Relaxed structures from a DFT study of these cases:
- Al on Si's site with added H near the interface of SiO2 on the polar faces of 4H-SiC
- Al on Si's site near the interface of SiO2 on the polar faces of 4H-SiC

They can include metastable forms and reference structures, such as a clean host or a free molecule. Learned potentials proposed many of the starting structures, and made any amorphous part.

A periodic cell (AlC91H9O63Si119), relaxed in HSE06:
283
Lattice="11.0972 0 0 -0.4268 11.089 0 -0.8096 0.6209 25.9901" pbc="T T T"
C 4.063 4.627 0.506
C 3.171 7.618 0.631
C 7.968 1.042 0.735
C 4.937 1.628 0.653
C 0.974 5.293 0.725
C 6.158 6.857 0.707
C 8.277 9.025 0.706
C 10.856 0.107 0.772
C 1.891 2.375 0.768
C 10.02 3.045 0.796
C 7.036 3.884 0.782
C 9.189 6.061 0.809
C 0.187 8.283 0.809
C 5.309 9.812 0.786
C 2.322 10.556 0.765
Si 3.631 2.891 1.24
Si 2.756 5.845 1.173
Si 5.739 5.122 1.294
Si 7.858 7.315 1.35
Si 4.878 8.08 1.333
Si 1.899 8.814 1.347
Si 7.038 10.323 1.273
Si 1.464 0.656 1.388
Si 6.6 2.169 1.354
Si 0.611 3.573 1.393
Si 8.742 4.312 1.393
Si -0.221 6.577 1.438
Si 9.986 9.494 1.379
Si 4.038 11.038 1.366
Si 9.639 1.358 1.502
C 2.757 5.835 3.122
C 6.596 2.144 3.237
C 3.624 2.892 3.166
C 5.73 5.103 3.193
C 7.881 7.311 3.235
C 4.879 8.066 3.215
C 1.91 8.801 3.232
C 7.039 10.309 3.19
C 4.039 11.03 3.244
C 1.473 0.662 3.266
C 9.608 1.379 3.333
C 0.624 3.602 3.267
C 8.741 4.347 3.263
C -0.213 6.563 3.289
C 10.005 9.515 3.259
Si 5.313 3.379 3.844
Si 2.345 4.119 3.824
Si 7.441 5.579 3.842
Si 4.452 6.333 3.82
Si 1.508 7.066 3.847
Si 6.592 8.57 3.822
Si 6.174 0.423 3.861
Si 3.189 1.173 3.86
Si 0.215 1.889 3.925
Si 8.302 2.62 3.887
Si 10.45 4.837 3.896
Si 9.595 7.797 3.878
Si 3.61 9.302 3.865
Si 0.624 10.02 3.882
Si 8.731 10.744 3.898
C 5.316 3.374 5.744
C 2.347 4.12 5.733
C 7.446 5.571 5.735
C 4.459 6.334 5.724
C 1.511 7.07 5.731
C 6.598 8.555 5.721
C 6.172 0.408 5.753
C 3.188 1.166 5.761
C 0.204 1.892 5.796
C 8.297 2.612 5.756
C 10.446 4.844 5.77
C 9.605 7.8 5.761
C 3.613 9.3 5.758
C 0.625 10.023 5.776
C 8.731 10.746 5.777
Si 7.895 7.292 6.27
Si 1.485 0.665 6.406
Si 9.582 1.389 6.387
Si 6.588 2.13 6.379
Si 3.614 2.887 6.389
Si 0.642 3.625 6.384
Si 8.733 4.333 6.377
Si 5.729 5.103 6.361
Si 2.767 5.838 6.384
Si -0.188 6.572 6.375
Si 4.878 8.055 6.364
Si 1.913 8.792 6.391
Si 10.016 9.528 6.401
Si 7.024 10.282 6.39
Si 4.04 11.021 6.393
H 7.019 8.167 7.774
C 8.697 4.289 8.221
C 5.722 5.097 8.245
C -0.141 6.616 8.215
C 7.735 7.45 8.192
C 1.482 0.673 8.293
C 9.579 1.381 8.258
C 6.565 2.116 8.259
C 3.609 2.881 8.285
C 0.639 3.633 8.258
C 2.769 5.838 8.28
C 4.874 8.059 8.272
C 1.915 8.812 8.279
C 10.025 9.538 8.286
C 7.019 10.29 8.295
C 4.036 11.02 8.288
Si 10.024 3.108 8.842
Si 6.994 3.84 8.833
Al 9.169 6.114 8.805
Si 7.87 0.931 8.919
Si 4.877 1.649 8.943
Si 1.903 2.408 8.926
Si 4.027 4.6 8.921
Si 1.05 5.36 8.904
Si 6.097 6.79 8.939
Si 3.175 7.569 8.918
Si 0.215 8.297 8.9
Si 5.303 9.789 8.936
Si 2.335 10.528 8.919
Si -0.657 11.273 8.913
Si 8.336 9.112 8.959
C 10.043 3.105 10.705
C 6.977 3.852 10.685
C 9.143 6.15 10.727
C 7.873 0.93 10.828
C 1.902 2.416 10.829
C 4.031 4.612 10.825
C 1.041 5.353 10.817
C 6.155 6.831 10.807
C 3.187 7.573 10.823
C 0.193 8.304 10.793
C 8.294 9.059 10.822
C 5.306 9.788 10.834
C 2.326 10.53 10.806
C -0.671 11.282 10.802
C 4.876 1.654 10.87
Si 8.727 4.381 11.092
Si 1.469 0.683 11.41
Si 5.764 5.086 11.4
Si -0.278 6.571 11.401
Si 7.882 7.3 11.41
Si 1.892 8.805 11.423
Si 10.021 9.55 11.409
Si 9.583 1.439 11.455
Si 6.602 2.173 11.455
Si 3.594 2.905 11.503
Si 0.594 3.631 11.452
Si 2.753 5.847 11.454
Si 4.89 8.066 11.477
Si 7.014 10.293 11.454
Si 4.016 11.005 11.487
C 8.73 4.333 12.819
C 1.471 0.682 13.266
C 5.811 5.082 13.275
C -0.287 6.537 13.308
C 7.887 7.278 13.303
C 1.873 8.801 13.296
C 10.013 9.562 13.273
C 7.014 10.286 13.338
C 9.578 1.456 13.431
C 6.614 2.181 13.386
C 0.557 3.631 13.406
C 2.779 5.863 13.357
C 4.912 8.06 13.414
C 4.014 10.984 13.407
C 3.576 2.926 13.462
Si 10.186 4.796 13.843
Si 7.635 5.437 13.797
Si 8.351 2.883 13.88
Si 4.548 6.3 13.924
Si 1.416 7.075 13.899
Si 9.59 7.816 13.856
Si 0.615 10.051 13.888
Si 8.726 10.781 13.934
Si 6.163 0.436 13.971
Si 3.155 1.153 13.964
Si 0.22 1.879 13.992
Si 5.342 3.417 13.964
Si 2.238 4.202 14.04
Si 6.656 8.532 13.975
Si 3.548 9.22 14.039
C 8.715 4.408 15.136
H 1.273 7.152 15.347
O 9.532 7.952 15.485
O 0.668 10.22 15.531
O 6.054 0.451 15.587
O 2.946 1.035 15.593
O 5.502 3.63 15.594
O 4.785 6.163 15.552
O 6.982 8.578 15.605
O 8.732 10.521 15.564
O 0.422 1.663 15.652
O 1.985 4.492 15.656
O 3.319 8.945 15.656
Si 8.482 9.013 16.132
Si 1.523 0.55 16.219
H 8.699 4.451 16.221
Si 5.175 4.916 16.519
Si 6.21 0.757 17.149
H 10.387 1.771 17.08
Si 2.391 5.141 17.092
O 2.436 6.755 17.094
Si 3.068 8.251 17.114
O 7.438 1.784 17.329
O 3.869 4.574 17.404
O 4.876 1.467 17.748
O 6.259 5.279 17.654
O 8.746 8.957 17.699
O 4.524 8.195 17.797
O 1.216 11.498 17.82
O 10.008 1.556 17.941
O 6.057 10.415 17.868
O 2.072 9.101 18.065
O 1.496 4.595 18.324
Si 8.6 2.164 18.384
O 8.707 3.786 18.513
Si 5.567 9.077 18.641
O 8.936 6.487 18.712
Si 8.38 7.995 18.938
Si 1.47 10.325 18.936
O 6.77 8.08 19.045
Si 4.54 2.224 19.143
Si 5.865 5.043 19.248
O 2.978 2.61 19.273
O 5.467 3.492 19.418
Si 8.683 5.08 19.486
Si 1.875 3.716 19.645
H 4.817 5.943 19.72
O 0.062 10.022 19.656
O 8.173 1.464 19.779
O 4.853 9.564 19.991
O 7.208 5.233 20.132
O 0.52 3.016 20.184
O 2.502 10.664 20.159
O 4.947 1.171 20.29
O 9.04 8.598 20.268
O 9.774 4.859 20.649
Si 4.05 10.772 20.67
Si 10.087 9.692 20.816
O 2.431 4.66 20.87
Si 8.673 1.168 21.278
Si -0.52 3.605 21.289
O 9.247 10.981 21.313
O 9.539 2.465 21.735
O 1.058 6.7 21.761
O -0.24 9.014 22.071
O 7.35 0.938 22.204
Si 1.655 5.247 22.171
O 4.516 10.685 22.22
O 0.412 4.222 22.484
Si 0.198 7.635 22.761
Si 5.626 11.528 23.062
O 9.978 6.789 23.219
O 2.537 5.495 23.506
O 5.23 1.567 23.845
O 1.149 7.92 24.046
O 8.839 4.456 24.122
O 4.119 3.696 24.235
O 9.764 2.027 24.333
O 5.078 5.99 24.32
O 3.937 8.181 24.281
O 6.678 8.243 24.298
O 2.386 10.114 24.347
O 6.17 10.648 24.291
O 0.004 11.244 24.347
O 2.631 1.579 24.378
O 8.715 10.373 24.354
Si 9.598 5.872 24.486
Si 3.681 5.17 24.61
Si 4.083 2.2 24.758
Si 5.319 7.511 24.83
Si 2.442 8.56 24.773
Si 7.317 9.671 24.842
Si 1.503 11.319 24.915
Si 9.637 11.624 24.901
Si 8.804 3.117 25.063
O -0.092 5.662 25.305
O 7.454 2.139 25.351
O 8.56 6.757 25.368
H 0.999 3.004 25.664
H 6.257 4.491 25.678
H -0.641 8.859 25.705
H 4.469 10.445 25.683

A periodic cell (AlC91H9O63Si119), relaxed in HSE06:
283
Lattice="11.0972 0 0 -0.4268 11.089 0 -0.8096 0.6209 25.9901" pbc="T T T"
C 4.058 4.635 0.508
C 3.164 7.626 0.629
C 7.963 1.05 0.735
C 4.933 1.636 0.653
C 0.968 5.301 0.728
C 6.153 6.865 0.707
C 8.271 9.033 0.707
C 10.85 0.115 0.774
C 1.886 2.383 0.77
C 10.014 3.053 0.799
C 7.032 3.892 0.785
C 9.183 6.069 0.81
C 0.18 8.291 0.809
C 5.303 9.82 0.783
C 2.317 10.564 0.765
Si 3.627 2.899 1.24
Si 2.75 5.852 1.173
Si 5.734 5.131 1.297
Si 4.871 8.088 1.33
Si 1.892 8.822 1.345
Si 7.032 10.332 1.27
Si 1.458 0.663 1.389
Si 6.595 2.178 1.357
Si 0.606 3.58 1.395
Si 8.737 4.321 1.397
Si -0.227 6.585 1.441
Si 7.852 7.323 1.351
Si 9.98 9.501 1.381
Si 4.033 11.046 1.366
Si 9.633 1.366 1.504
C 2.752 5.843 3.122
C 6.592 2.153 3.24
C 3.62 2.9 3.167
C 5.726 5.112 3.196
C 7.872 7.321 3.235
C 4.87 8.075 3.21
C 1.903 8.809 3.229
C 7.032 10.32 3.185
C 4.034 11.04 3.243
C 1.468 0.669 3.267
C 9.602 1.387 3.336
C 0.619 3.61 3.27
C 8.736 4.357 3.267
C -0.22 6.572 3.293
C 9.998 9.522 3.261
Si 5.309 3.388 3.846
Si 2.341 4.127 3.825
Si 4.447 6.343 3.82
Si 1.503 7.075 3.845
Si 6.581 8.582 3.813
Si 6.169 0.432 3.862
Si 3.183 1.181 3.86
Si 0.21 1.896 3.926
Si 8.297 2.63 3.89
Si 10.446 4.845 3.898
Si 7.436 5.591 3.852
Si 9.583 7.804 3.886
Si 3.602 9.312 3.861
Si 0.616 10.027 3.882
Si 8.724 10.75 3.899
C 5.313 3.382 5.747
C 2.345 4.126 5.735
C 7.442 5.596 5.745
C 4.455 6.346 5.724
C 1.506 7.078 5.73
C 6.566 8.586 5.703
C 6.168 0.419 5.754
C 3.182 1.174 5.761
C 0.2 1.896 5.798
C 8.296 2.625 5.763
C 10.447 4.85 5.774
C 9.581 7.805 5.771
C 3.601 9.312 5.753
C 0.617 10.028 5.776
C 8.722 10.75 5.778
Si 7.833 7.355 6.285
Si 1.48 0.667 6.406
Si 9.578 1.39 6.386
Si 6.587 2.137 6.38
Si 3.613 2.893 6.389
Si 0.642 3.629 6.385
Si 8.734 4.349 6.379
Si 5.728 5.113 6.36
Si 2.766 5.846 6.38
Si -0.196 6.58 6.367
Si 4.869 8.074 6.359
Si 1.906 8.801 6.388
Si 10.008 9.527 6.4
Si 7.012 10.279 6.39
Si 4.035 11.03 6.39
C 8.724 4.28 8.235
C 5.734 5.112 8.247
H 7.871 6.266 8.175
C -0.071 6.615 8.208
C 7.729 7.362 8.168
C 1.478 0.665 8.294
C 9.582 1.362 8.257
C 6.577 2.111 8.262
C 3.615 2.882 8.287
C 0.648 3.626 8.262
C 2.791 5.836 8.279
C 4.838 8.086 8.257
C 1.913 8.819 8.279
C 10.01 9.509 8.286
C 7.018 10.248 8.286
C 4.037 11.027 8.286
Si 10.037 3.08 8.847
Si 7.005 3.839 8.841
Si 7.877 0.902 8.917
Si 4.883 1.649 8.943
Si 1.909 2.398 8.927
Si 4.045 4.599 8.92
Si 1.094 5.346 8.907
Al 9.376 6.022 8.911
Si 6.056 6.856 8.903
Si 3.166 7.574 8.918
Si 0.225 8.3 8.904
Si 8.31 9.027 8.926
Si 5.3 9.788 8.925
Si 2.339 10.529 8.918
Si -0.663 11.248 8.912
C 10.052 3.09 10.71
C 6.986 3.846 10.691
C 7.878 0.916 10.826
C 1.908 2.406 10.831
C 4.039 4.606 10.825
C 1.054 5.342 10.823
C 9.168 6.13 10.779
C 6.158 6.834 10.787
C 3.191 7.567 10.824
C 0.2 8.292 10.798
C 8.294 9.035 10.804
C 5.307 9.783 10.828
C 2.33 10.524 10.806
C -0.669 11.267 10.802
C 4.882 1.649 10.87
Si 8.735 4.357 11.113
Si 1.472 0.672 11.41
Si 5.772 5.087 11.391
Si -0.253 6.562 11.433
Si 7.883 7.291 11.409
Si 1.898 8.799 11.425
Si 10.018 9.534 11.402
Si 7.018 10.276 11.444
Si 9.587 1.422 11.458
Si 6.608 2.162 11.455
Si 3.601 2.898 11.503
Si 0.603 3.619 11.457
Si 2.764 5.841 11.458
Si 4.895 8.062 11.475
Si 4.022 10.998 11.485
C 8.738 4.314 12.835
C 1.475 0.672 13.266
C 5.819 5.076 13.269
C -0.274 6.526 13.332
C 7.892 7.265 13.304
C 1.879 8.793 13.298
C 10.015 9.548 13.269
C 7.019 10.273 13.331
C 9.583 1.443 13.433
C 6.62 2.17 13.387
C 0.564 3.62 13.411
C 2.787 5.855 13.361
C 4.917 8.053 13.412
C 4.019 10.976 13.406
C 3.582 2.917 13.463
Si 7.64 5.425 13.802
Si 8.355 2.867 13.892
Si 10.194 4.782 13.858
Si 4.556 6.292 13.924
Si 1.43 7.069 13.912
Si 9.594 7.805 13.86
Si 0.617 10.04 13.886
Si 8.73 10.768 13.932
Si 6.168 0.424 13.969
Si 3.16 1.143 13.963
Si 0.224 1.867 13.993
Si 5.348 3.409 13.961
Si 2.245 4.193 14.043
Si 6.661 8.522 13.974
Si 3.554 9.213 14.04
C 8.72 4.396 15.149
H 1.295 7.153 15.359
O 9.532 7.944 15.489
O 0.669 10.21 15.53
O 6.061 0.438 15.585
O 2.95 1.024 15.592
O 5.511 3.624 15.59
O 4.793 6.156 15.552
O 6.984 8.57 15.604
O 8.734 10.512 15.562
O 0.426 1.652 15.653
O 1.989 4.486 15.658
O 3.326 8.938 15.657
Si 8.482 9.006 16.134
Si 1.527 0.539 16.218
H 8.702 4.443 16.234
Si 5.182 4.908 16.518
Si 6.215 0.75 17.148
H 10.388 1.761 17.078
Si 2.397 5.132 17.095
O 2.446 6.746 17.099
Si 3.074 8.244 17.116
O 7.447 1.773 17.325
O 3.875 4.563 17.402
O 4.883 1.467 17.743
O 6.264 5.272 17.654
O 8.746 8.953 17.701
O 4.529 8.189 17.8
O 1.221 11.489 17.818
O 10.016 1.558 17.945
O 6.058 10.41 17.872
O 2.075 9.094 18.065
O 1.502 4.586 18.326
Si 8.603 2.16 18.383
O 8.704 3.782 18.51
Si 5.57 9.072 18.645
O 8.939 6.482 18.711
Si 8.383 7.989 18.94
Si 1.473 10.317 18.937
O 6.773 8.075 19.049
Si 4.545 2.218 19.141
Si 5.869 5.037 19.249
O 2.985 2.605 19.276
O 5.473 3.485 19.419
Si 8.686 5.075 19.485
Si 1.88 3.71 19.649
H 4.819 5.936 19.718
O 0.064 10.018 19.655
O 8.174 1.462 19.779
O 4.854 9.554 19.995
O 7.211 5.23 20.133
O 0.525 3.008 20.188
O 2.505 10.658 20.159
O 4.954 1.162 20.283
O 9.044 8.593 20.268
O 9.779 4.852 20.645
Si 4.052 10.766 20.671
Si 10.088 9.689 20.816
O 2.433 4.657 20.873
Si 8.673 1.165 21.278
Si -0.517 3.6 21.29
O 9.246 10.978 21.31
O 9.54 2.461 21.735
O 1.055 6.697 21.76
O -0.239 9.015 22.071
O 7.348 0.938 22.203
Si 1.654 5.246 22.172
O 4.515 10.685 22.221
O 0.412 4.219 22.484
Si 0.197 7.635 22.761
Si 5.624 11.532 23.062
O 9.975 6.792 23.22
O 2.534 5.496 23.507
O 5.225 1.573 23.84
O 1.148 7.92 24.044
O 8.833 4.464 24.123
O 4.12 3.703 24.236
O 9.757 2.035 24.336
O 5.073 5.998 24.32
O 3.933 8.19 24.281
O 6.674 8.251 24.297
O 2.377 10.12 24.345
O 6.167 10.657 24.295
O -0.001 11.255 24.347
O 2.628 1.586 24.377
O 8.711 10.381 24.354
Si 9.592 5.879 24.488
Si 3.679 5.176 24.611
Si 4.081 2.207 24.758
Si 5.315 7.519 24.83
Si 2.437 8.566 24.771
Si 7.313 9.678 24.843
Si 1.498 11.327 24.914
Si 9.632 11.633 24.903
Si 8.797 3.126 25.065
O -0.098 5.669 25.308
O 7.446 2.151 25.352
O 8.554 6.765 25.369
H 0.994 3.012 25.666
H 6.253 4.501 25.681
H -0.651 8.866 25.705
H 4.461 10.454 25.681
